Calculated properties

crystal & case & method & remark & result \\
\hline
the reaction CCCCC* → CCCC* + C* on Si-terminated tetragonal WSi2(112) & - & harmonic transition-state theory on RPBE//rev-vdW-DF2 & the surface itself rearranges; the saddle has no imaginary mode on a rigid slab & log10 of the forward rate constant in s⁻¹ at 200 °C -4.2; log10 of the forward rate constant in s⁻¹ at 300 °C -1.1; log10 of the forward rate constant in s⁻¹ at 400 °C 1.1; lg(k$_{rev}$/s⁻¹) at 300 °C, site-normalised, unit coverages 5.8 \\
the reaction CH3N(CH)CH2CN(CH3)CH3* → CH3N(CH)CH2CN(CH2)CH3* + H* on Co(0001) & - & harmonic transition-state theory on r2SCAN+rVV10//rev-vdW-DF2 & the same calculation in rev-vdW-DF2 missed its lab check on barriers; its magnetic state may differ from rev-vdW-DF2's & log10 of the forward rate constant in s⁻¹ at 200 °C 3.8; log10 of the forward rate constant in s⁻¹ at 300 °C 5.4; log10 of the forward rate constant in s⁻¹ at 400 °C 6.5; lg(k$_{rev}$/s⁻¹) at 300 °C, site-normalised, unit coverages 2.8 \\
surface reaction Mo(NH$_2$)Cl$_4$(ads) + H(ads) → Mo(NH$_2$)Cl$_3$(ads) + HCl(ads) on Mo/N-terminated β-Mo$_2$N(001) & - & harmonic transition-state theory on rev-vdW-DF2 & this method missed its lab check on barriers; only an estimate, as no saddle converged & log10 k$_{fwd}$ (s⁻¹ per site, unit coverages) at 200 °C -4.4; log10 k$_{fwd}$ (s⁻¹ per site, unit coverages) at 300 °C -1.2; log10 k$_{fwd}$ (s⁻¹ per site, unit coverages) at 400 °C 1.0; lg(k$_{rev}$/s⁻¹) at 300 °C, site-normalised, unit coverages 8.9 \\
reaction Ir(acac)(CO)2* + O* → Ir(CO)2* + CH3C(O)2CHC(CH3)O* on Ir(211) & acac: acetylacetonate & harmonic transition-state theory on rev-vdW-DF2 & this method missed its lab check on barriers; the saddle is only one stage's, and another may be higher; DFT didn't follow the whole path; the saddle is mainly another motion than the bond's breaking & log10 k$_{fwd}$ (s⁻¹ per site, unit coverages) at 200 °C -12.9; log10 k$_{fwd}$ (s⁻¹ per site, unit coverages) at 300 °C -8.7; log10 k$_{fwd}$ (s⁻¹ per site, unit coverages) at 400 °C -5.8; lg(k$_{rev}$/s⁻¹) at 300 °C, site-normalised, unit coverages -2.9 \\
the reaction Ru(CH2C(CH)CH2)(CO)3* → Ru(CO)3* + CH2C(CH)CH2* on Ru(0001) & - & harmonic transition-state theory on optB88-vdW//rev-vdW-DF2 & the same calculation in rev-vdW-DF2 missed its lab check on barriers; a ligand is bound by another atom than usual; only an estimate, as no saddle converged & log10 of the forward rate constant in s⁻¹ at 200 °C 8.9; log10 of the forward rate constant in s⁻¹ at 300 °C 9.8; log10 of the forward rate constant in s⁻¹ at 400 °C 10.4 \\
NH decomposition (NH* → H* + N*) over C-modified Rh(111) with 4.0 C adatoms per nm² & 1.01 nm² cell & harmonic transition-state theory on optB88-vdW//rev-vdW-DF2 & the same calculation in rev-vdW-DF2 missed its lab check on clean surfaces' barriers; the layer rearranges into a higher form than its reference, and a lower one may exist & log10 of the forward rate constant in s⁻¹ at 200 °C 1.4; log10 of the forward rate constant in s⁻¹ at 300 °C 3.5; log10 of the forward rate constant in s⁻¹ at 400 °C 5.0 \\
the reaction NH2NH* → NH2N* + H* on Mo(321) & - & harmonic transition-state theory on RPBE//rev-vdW-DF2 & - & log10 of the forward rate constant in s⁻¹ at 200 °C 4.6; log10 of the forward rate constant in s⁻¹ at 300 °C 6.2; log10 of the forward rate constant in s⁻¹ at 400 °C 7.3; lg(k$_{rev}$/s⁻¹) at 300 °C, site-normalised, unit coverages -0.5 \\
the reaction SiH2Br* → SiHBr* + H* on Mo/Si-terminated tetragonal MoSi2(110) & - & harmonic transition-state theory on optB88-vdW//rev-vdW-DF2 & the same calculation in rev-vdW-DF2 missed its lab check on barriers; a lower path, on which other bonds change too, may exist; further bonds break past the saddle & log10 of the forward rate constant in s⁻¹ at 200 °C 6.8; log10 of the forward rate constant in s⁻¹ at 300 °C 7.8; log10 of the forward rate constant in s⁻¹ at 400 °C 8.5; lg(k$_{rev}$/s⁻¹) at 300 °C, site-normalised, unit coverages 8.3 \\
Al(CH$_3$)BrCl dissociation into AlBrCl and CH$_3$ on the Al-terminated (110) surface of γ-TiAl & - & harmonic transition-state theory on rev-vdW-DF2 & this method missed its lab check on barriers & log10 of the forward rate constant in s⁻¹ at 200 °C 8.6; log10 of the forward rate constant in s⁻¹ at 300 °C 9.2; log10 of the forward rate constant in s⁻¹ at 400 °C 9.6; lg(k$_{rev}$/s⁻¹) at 300 °C, site-normalised, unit coverages 11.0; log10 of the reaction probability per incident gas molecule at 300 °C 0.0 \\
the reaction Ta(NH)Cl2* → Ta(HCl)NCl* on N-terminated ε-TaN(10-11) & - & harmonic transition-state theory on RPBE//rev-vdW-DF2 & only an estimate, as no saddle converged; further bonds break past the saddle & log10 of the forward rate constant in s⁻¹ at 200 °C -10.7; log10 of the forward rate constant in s⁻¹ at 300 °C -6.3; log10 of the forward rate constant in s⁻¹ at 400 °C -3.2; log10 of the reverse rate constant in s⁻¹ at 300 °C 13.1 \\
the reaction CHCHCHC* → CHCHC* + CH* on Al-terminated RuAl(100) & - & harmonic transition-state theory on r2SCAN+rVV10//rev-vdW-DF2 & the same calculation in rev-vdW-DF2 missed its lab check on barriers & log10 of the forward rate constant in s⁻¹ at 200 °C -1.1; log10 of the forward rate constant in s⁻¹ at 300 °C 1.4; log10 of the forward rate constant in s⁻¹ at 400 °C 3.1; lg(k$_{rev}$/s⁻¹) at 300 °C, site-normalised, unit coverages 6.3 \\
the reaction Ti(N(CH3)2)2(Cp)* → Ti(N(CH3)2)(Cp)* + N(CH3)2* on Si-terminated C49-TiSi2(021) (axes a < c < b) & - & harmonic transition-state theory on optB88-vdW//rev-vdW-DF2 & the same calculation in rev-vdW-DF2 missed its lab check on barriers; the saddle has no imaginary mode on a rigid slab & log10 of the forward rate constant in s⁻¹ at 200 °C 11.3; log10 of the forward rate constant in s⁻¹ at 300 °C 11.5; log10 of the forward rate constant in s⁻¹ at 400 °C 11.7; lg(k$_{rev}$/s⁻¹) at 300 °C, site-normalised, unit coverages 4.3 \\